We ran rev-vdW-DF2 on Al(acac)(CH3) adsorbed on Al/Sc-terminated Al3Sc(111) (acac: acetylacetonate) (remark: some starts fell apart, so it may be short-lived) and found that its shortest Al-Al bond length at the adsorbate/surface interface is 2.69 Å, its closest Al(ads)–Sc(surf) contact is 3.08 Å, its closest O(ads)–Sc(surf) contact is 2.19 Å, its closest O(ads)–Al(surf) contact is 1.93 Å, its max. Al-C bond length (adsorbate) is 2.09 Å and its r_max(C–C), adsorbate-internal bonds is 1.51 Å.

When the gas-phase reaction TiF4 → TiF3 + F is calculated with optB88-vdW//PBE0-D3(BJ), the ΔH_298K of reaction is 600.7 kJ mol⁻¹.